DFT results

Calculations on C22H24Cd2N10O12S2 in P-1 with r²SCAN+rVV10 yield an energy above hull of 447 meV/atom, a cohesive energy of 4.57 eV/atom and a density of 2.00 g/cm³.
With r²SCAN, we obtain for MgScY in Cmcm a bulk modulus of 47 GPa.
Calculations on CuCaGe in P-6m2 with r²SCAN yield a field gradient Vzz (Ca) of -0.41 ×10²¹ V/m², a field gradient's asymmetry (Ca) of 0.00, a quadrupole coupling size (Ca) of 0.405 MHz, a highest NQR line (Ca) of 0.087 MHz, a field gradient Vzz (Cu) of 9.08 ×10²¹ V/m² and a field gradient's asymmetry (Cu) of 0.00.
Calculations on Al8RhY2 in P4/mmm with r²SCAN yield a resistivity times mean free path along worst axis of 32.2 ×10⁻¹⁶ Ω m².
Calculations on Ru4TaHf3 in P4/mmm with r²SCAN yield a computed band gap with spin-orbit coupling of 0.00 eV.
Calculations on V2TiLi3O6 in P-1 with r²SCAN+U yield a largest spin moment within a sphere of 1.73 μB.
With r²SCAN+rVV10, we obtain for CdYCsI6 in P312 a volume of 48.6 Å³ per atom.
Calculations on RuTa2B2 in P4/mnc with r²SCAN yield a mean Bader charge (Ta) of 1.48 e, a mean Bader charge (Ru) of -0.72 e and a mean Bader charge (B) of -1.12 e.